## an isolated pair of neutral Co and Se atoms, lowest electronic state found, head-on collision, by centre-of-mass energy
scalar-relativistic Hartree-Fock results
remark: not checked against measurements
closest-approach distance at 1000 eV: 0.564 angstrom
closest-approach distance at 3000 eV: 0.3927 angstrom

## Ru(MeCp)2 adsorbed on Ru(0001)
r2SCAN+rVV10//rev-vdW-DF2 results
remark: the same calculation in rev-vdW-DF2 missed its lab check on binding energies
G_ads (harmonic), 10 Pa, 200 °C: -0.36 eV
G_ads (harmonic), 10 Pa, 300 °C: -0.09 eV
G_ads (harmonic), 10 Pa, 400 °C: 0.18 eV

## In-Ga-Zn oxide (amorphous, 3:1:2 metal atomic ratio), O atom (neighbours In at 2.08 Å (which has 6 O), In at 2.14 Å (5 O), In at 2.15 Å (5 O), In at 2.63 Å (5 O); 2.65 Å from the defect) at an O vacancy (charge 0; the missing O was bonded to 3 In; nearest metals In at 1.8 Å, In at 1.8 Å, In at 2.1 Å, Ga at 3.6 Å and Zn at 3.7 Å)
LAK ΔSCF on r2SCAN geometries results
remark: not checked against measurements; a learned potential made the glass
O 1s XPS binding energy shift vs. the mean over O atoms in the defect-free film: -0.03 eV

## diamond-cubic Ge (space group Fd-3m), Cd on Ge's site, charge -2, no free-carrier scattering
HSE06 (partly with r2SCAN force constants) + T-matrix and Boltzmann transport results
remark: the same calculation in r2SCAN missed its lab check on dopants that give free carriers
threshold defect concentration (10% decrease in lattice thermal conductivity κ_lat, 300 K): 7.3e+18 per cm³
threshold defect concentration (50% decrease in lattice thermal conductivity κ_lat, 300 K): 1.9e+20 per cm³

## baddeleyite (ZrO₂), substitutional S on the O site (S_O), charge 0, on the O site with 3 Zr at 2.05 to 2.16 Å, atom: Zr with 6 O at 2.05 to 2.35 Å and 1 S at 2.40 Å, 2.4 Å from the defect
HSE06 ΔSCF on r2SCAN geometries results
remark: such values missed their lab check, which had only other elements
Zr 3d binding energy shift with respect to the pristine bulk: -0.37 eV

## single Re atom on freestanding monolayer h-BN with one N vacancy
RPBE on r2SCAN+rVV10 geometries results
remark: the same calculation in r2SCAN+rVV10 missed its lab check; a second code binds it more weakly
depth of the deepest binding site below the free-atom energy (positive if bound): 4.75 eV
ETS − E_free atom for penetration through the sheet: -0.96 eV

## amorphous indium gallium oxide with an atomic In:Ga ratio of 3:1, O atom (bonded to 2 In and 1 Ga; 2.12 Å from the defect) at interstitial H (charge +1; as a hydroxyl; nearest metals Ga at 2.5 Å, In at 2.7 Å, Ga at 2.9 Å, Ga at 3.2 Å and In at 3.2 Å)
r²SCAN results
remark: such values missed their lab check; a learned potential made the glass
nuclear quadrupole coupling constant C_Q of ¹⁷O: 3.88 MHz
ηQ: 0.20

## clean W(110) surface, reaction [C2H5O]* + MoCl5 → Cl* + [C2H5O]MoCl4 at a full inhibitor layer of ethanol (bound by EtOH → C2H5O* + ½ H2; 6.7 per nm²), 1.48 nm² surface unit cell, gas-phase pressure of 10 Pa
transition-state theory on rev-vdW-DF2//r2SCAN+rVV10 results
remark: not checked against measurements; each molecule is taken to wait as the bound ion; other bonds change too; the separated products may be too high; with estimated vibrations
EA (Arrhenius) for volatile product desorption at 400 °C: 1.02 eV
log10 of the first-order rate constant for desorption of the gaseous product in s⁻¹ at 400 °C: 12.6

## monoclinic HfO2 (space group P21/c), Na on Hf's site, net spin 1 μB at charge -2 and 0 μB at charge -3
DD-r2SCAN results
remark: one charge is never the lowest (negative U); such values missed their lab check
photon energy of vertical emission on electron capture at charge -2, if radiative: 3.02 eV
vertical optical ionization energy, electron to the conduction band, initial charge state -3: 5.99 eV

## co-substituted antipolar Pbca-Hf₀.₅Zr₀.₅O₂ with Y at a cation fraction of 6.25% and F at an anion fraction of 3.12%, fully relaxed, single Hf₁₅Zr₁₅Y₂O₆₂F₂ SQS
r2SCAN+rVV10 results
remark: not checked against measurements
energy referenced to the polar Pca21 structure: -14.4 meV per formula unit

## 4H-SiC, substitutional O on the C site neighboring substitutional O on the C site (O_C–O_C), 4H polytype, charge -1, spin 1/2, on the hexagonal site of C and the hexagonal site of C, about C1 symmetry, nucleus: Si with 1 O at 1.86 Å and 3 C at 1.92 to 1.94 Å, with the most spin
HSE results
Voronoi spin population of the atom: 0.241 electrons
integrated s spin density inside the atomic PAW sphere: 0.029 electrons
spin-up minus spin-down p occupation in the atom's PAW sphere: 0.068 electrons
d-projected spin magnetization within the atom's PAW sphere: 0.015 electrons

## Si₂N₂O glass, reaction Si-N + HF → Si-F + H-N of one molecule with one Si-N bond, one typical site, r(Si–N) = 1.75 Å, CN of attacked Si = 1 O + 3 N, CN of leaving N = 3 Si, θ(Si–N–Si) = 87°, 134° from the reacting bond
r2SCAN+rVV10 results
remark: barely checked against measurements; a learned potential made the glass; other bonds change too; probably about 0.2 eV too low, to judge by coupled cluster on molecules; the highest of 3 saddles
barrier height ΔE‡ relative to the infinitely separated molecule and glass: 1.45 eV
energy barrier relative to the most stable pre-reaction complex at the bond: 2.06 eV

## Al(N(CH₃)₂)F* → AlF* + N(CH₃)₂* on the Al-terminated Al₃Ti(110) surface
r2SCAN+rVV10//rev-vdW-DF2 results
remark: this method puts whole depositions too far uphill
reaction energy E_rxn, non-interacting separate adsorbates: 0.46 eV

## bare RuAl(110), surface Ru atom (bonded to 6 Al and 4 Ru, and to C and O of the adsorbate; level with the adsorbate-free surface's top heavy atom) beside intact adsorbed hexafluoroacetylacetone (enol), coverage 1.00 per nm²
r2SCAN on r2SCAN+rVV10 geometries results
ground-state QTAIM charge of Ru: -1.24 e
Ru Bader charge (core-hole state, incl. hole charge): -1.21 e

## aqueous species Ni(NH₃)₃(H₂O)₃²⁺, octahedral, spin multiplicity 3
B3LYP-D4/C-PCM with no outer waters results
O–H distance for the bond involving the most positive hydrogen atom: 0.971 angstrom
ZPVE: 493.9 kJ mol⁻¹
coordination number of the Ni center: 6

## α-quartz SiO₂, Au in an interstitial position (Auᵢ), overall spin moment 1 μB when the defect charge is 0, 0 μB when it is -1, metastable arrangement when it is 0
r2SCAN + one-dimensional multiphonon theory with HSE06 coupling results
remark: one charge is never the lowest (negative U); other routes probably dominate; depends on where the coupling is taken; such values missed their lab check badly, and real capture can be far faster
direct multiphonon hole capture cross-section at room temperature, charge state -1: 6.4e-18 cm²

## initially bare amorphous InGaZnO4, after replacing 12.0 O per nm² by S, reaction O(surface) + H2S(g) → S(surface) + H2O(g), 1.16 nm² cell
r2SCAN+rVV10 results
remark: not checked against measurements; a rebuilt layer, which a real surface needn't reach; one patch of a glass that a learned potential made; the slab may be too thin
mean energy of reaction for building up this coverage from zero: -0.81 eV
average reaction energy from 7.7 per nm² to this coverage: -0.54 eV

## elementary step CH₃CH₂OH* → CH₃CHOH* + H* on F-covered Mo(110) with 10.7 preadsorbed F atoms per nm², 1.12 nm² surface supercell
optB88-vdW//rev-vdW-DF2 results
remark: not checked against measurements; the layer rearranges into a higher form than its reference, and a lower one may exist; the layer has a lower arrangement that the search missed
reaction energy E_rxn, non-interacting separate adsorbates: 0.36 eV

## gas-phase reaction RhCp(CO)(N2) → RhCp(CO) + N2
PBE0-D3(BJ) results
remark: not checked against measurements; a ground state's spin is unsure
bond dissociation energy at 298 K (as an enthalpy): 114.9 kJ mol⁻¹
reaction entropy at 298 K and 1 bar: 149 J/(mol K)

## TiO₂ anatase, pseudomorphic (101) layer, biaxial strain ε∥ = -3%, C2/m, indexed on the ideal anatase cell
r2SCAN+rVV10 results
remark: not checked against measurements
length of lattice vector a: 3.838 angstrom
lattice parameter b: 3.662 angstrom
lattice parameter c: 9.420 angstrom
cell volume per formula unit: 33.03 Å³
maximum absolute deviation of the lattice angles α, β, γ from 90°: 3.7 deg

## I* + Si₃H₈* → HI* + SiH₃SiH₂SiH₂* on Si-terminated Mo₃Si(110)
harmonic transition-state theory on r2SCAN+rVV10//rev-vdW-DF2 results
remark: the same calculation in rev-vdW-DF2 missed its lab check on barriers
lg(kf/s⁻¹) at 200 °C, site-normalised, unit coverages: 0.5
lg(kf/s⁻¹) at 300 °C, site-normalised, unit coverages: 2.6
lg(kf/s⁻¹) at 400 °C, site-normalised, unit coverages: 4.1

## β-Ga₂O₃(010) slab with a fluorinated surface holding 11.6 F per nm², ligand transfer F* + SiCl4 → Cl* + SiFCl3, which hands Cl to a top Ga atom (originally bonded to 3 F and 2 O), surface unit cell of 1.37 nm²
RPBE//r2SCAN+rVV10 results
remark: not checked against measurements; includes a rearrangement after desorption; the ligand ends on another atom; the surface is metastable, as it has a lower form
product desorption energy: -1.18 eV

## NH on Pt(111)
rev-vdW-DF2 results
q_Bader(ads): -0.41 e
change in work function due to adsorption of one adsorbate per 1.29 nm²: -0.33 eV
ω_max of the adsorbate (harmonic): 3350 cm^-1

## amorphous indium gallium oxide with an atomic In:Ga ratio of 1:5, O atom (neighbours Ga at 1.90 Å (which has 5 O), In at 2.12 Å (5 O), In at 2.13 Å (6 O); 2.76 Å from the defect) at an O vacancy holding one H (charge +1; as H on metal; the missing O was bonded to 1 In and 2 Ga; nearest metals Ga at 1.8 Å, In at 2.2 Å, Ga at 2.3 Å, Ga at 3.4 Å and Ga at 3.7 Å)
r²SCAN results
remark: not checked against measurements; a learned potential made the glass; without the cell's charged background, about 0.2 eV higher per unit of positive charge; with the core hole its sign may differ
initial-state O 1s core-level shift (CLS) from the mean O binding energy in the defect-free film: -0.15 eV
initial-state chemical shift of the O 1s XPS binding energy from the same atom's defect-free value: -0.52 eV

## bare (101̄0) surface of AlN, etch step F2(g) → F (on 1 Al) + F (on 1 N) (F2 breaking its F-F bond), 0.93 nm² supercell
r2SCAN+rVV10 results
remark: not checked against measurements; no saddle was found
energy barrier measured from the path's initial state: 0.00 eV

## a-Si₃N₄ slab terminated by NH₂ (4.3 nm⁻²) and NH (4.3 nm⁻²), reaction N-H* + MoO2Cl2 → N-MoO2Cl* + HCl at a full inhibitor layer of trichloro(propyl)silane (bound by Si(nPr)Cl3 + H* → SiC3H7Cl2* + HCl; 2.6 per nm²), less one molecule per cell,, 1.16 nm² surface unit cell
optB88-vdW//r2SCAN+rVV10 results
remark: not checked against measurements; from a constrained structure, not a true saddle; its edge-sharing tetrahedra may be unusually reactive; one patch of a glass that a learned potential made; the slab has a lower form
saddle-point energy relative to the isolated reactants: 0.32 eV
surface reaction barrier starting from the adsorbed state: 1.03 eV

## aqueous [La(OH)4(H2O)3]⁻, capped trigonal prismatic, singlet
ωB97M-V/SMD//B3LYP-D4 with 12 explicit outer waters results
intrinsic atomic orbital charge summed over the explicit outer waters: -0.66 e

## TS for the homogeneous vapor-phase exchange of ligands that converts WF₆ and Al(C₂H₅)₃ into W(C₂H₅)F₅ and Al(C₂H₅)₂F, on the singlet potential energy surface
ωB97X-D3(BJ) results
d(Al–F) of the forming bond: 1.97 angstrom
BO_Mayer(Al–F) of the forming bond: 0.31

## the gas-phase dissociative electron attachment e⁻ + SiH2(OtBu) → SiH2⁻ + OtBu
B2GP-PLYP-D3(BJ)//ωB97X-D3(BJ) results
remark: not checked against measurements
thermodynamic threshold energy at 0 K: 2.86 eV

## In-Ga-Zn oxide (amorphous, 4:2:3 metal atomic ratio), O atom (bonded to 3 In and 1 Zn; 3.01 Å from the defect) at an O vacancy holding one H (charge -1; as H on metal; the missing O was bonded to 1 In, 1 Ga and 2 Zn; nearest metals In at 1.4 Å, In at 2.1 Å, In at 2.1 Å, Zn at 3.0 Å and Ga at 3.4 Å)
r²SCAN results
remark: such values missed their lab check; a learned potential made the glass; metals trap two of the electrons, and in HSE06 such forms are almost never as stable as charge +1
nuclear quadrupole coupling constant C_Q of ¹⁷O: 1.97 MHz
ηQ: 0.62

## solid In2(C4H10N2O2)(Me)4 (C4H10N2O2 has SMILES CN([O-])CCN(C)[O-]), molecular crystal, space group Pbcn, 4 formula units per primitive cell, hypothetical packing copied from the Ga analogue
r2SCAN+rVV10//rev-vdW-DF2 results
remark: the same calculation in rev-vdW-DF2 missed its lab check on differences between like compounds; the real compound may be bridged, and far less volatile
electronic sublimation energy (no vibrational corrections): 115.4 kJ mol⁻¹
sublimation enthalpy at 298 K, estimated as the static lattice energy magnitude minus 2RT: 110.4 kJ mol⁻¹

## In-Ga-Zn oxide (amorphous, 5:1:6 metal atomic ratio), O atom (neighbours Ga at 2.02 Å (which has 4 O), Zn at 2.03 Å (4 O), In at 2.14 Å (5 O), In at 2.15 Å (5 O); 2.39 Å from the defect) at an O vacancy (charge 0; the missing O was bonded to 1 In, 1 Ga and 2 Zn; nearest metals Ga at 1.7 Å, In at 1.8 Å, Zn at 1.9 Å, Zn at 2.8 Å and Zn at 2.9 Å)
r²SCAN results
remark: not checked against measurements; a learned potential made the glass; with the core hole its sign may differ
initial-state O 1s core-level shift (CLS) from the mean O binding energy in the defect-free film: 0.62 eV
initial-state chemical shift of the O 1s XPS binding energy from the same atom's defect-free value: 0.53 eV